{"compound": "trigonal Ge17Se2", "space_group": "P-3m1", "method": "HSE06", "calculated minimum direct band gap [eV]": 0.78}
{"compound": "orthorhombic BaSc2Se4", "space_group": "Pnma", "method": "HSE06", "calculated minimum direct band gap [eV]": 1.75, "calculated Eg (with SOC) [eV]": 1.64}